Computed values

At the r²SCAN level, Na3Ca3IO8 (R-3m) shows a mean electron effective mass of 0.56 m_e.
At the r²SCAN level, CuS8Sc4Y (R3m) shows a nearest neighbours (Cu–S) of 2.36 Å, a nearest neighbours (Sc–S) of 2.44 Å and a nearest neighbours (Y–S) of 2.68 Å.
According to r²SCAN, CoH8Na5 (Cmmm) has a shear modulus of 17.8 GPa, a Young's modulus of 42.8 GPa, a Poisson ratio of 0.21, a density of 1.67 g/cm³, a hydrostatic bulk modulus of 24.1 GPa and a universal anisotropy index of 0.12.
According to r2SCAN+rVV10, ordered Rb0.75Na0.25Br (Cmmm) has a mean electron effective mass of 0.38 m_e.
According to r2SCAN+U, CrO6Y3 (R-3) has a bulk modulus of 161 GPa.
At the r²SCAN level, La3PdN (Pnma) shows a mean Bader basin volume (La) of 24.7 Å³, a mean Bader basin volume (Pd) of 34.6 Å³ and a mean Bader basin volume (N) of 15.8 Å³.
At the r²SCAN level, Co6NiTi5 (Immm) shows an electrons per atom (filled shells, Ti 3d) of 3.0, a band centre from the Fermi level (filled shells, Ti 3d) of -2.46 eV, an electrons per atom (filled shells, Co 3d) of 7.8, a band centre from the Fermi level (filled shells, Co 3d) of -2.56 eV, an electrons per atom (filled shells, Ni 3d) of 8.7 and a band centre from the Fermi level (filled shells, Ni 3d) of -2.43 eV.
At the r2SCAN shifted to the HSE06 gap level, N4Sr4Zr (P-1) shows a refractive index at 589 nm (at 32° from a) of 2.52, a refractive index at 589 nm (at 58° from a) of 2.55 and a refractive index at 589 nm (at 43° from b) of 2.64.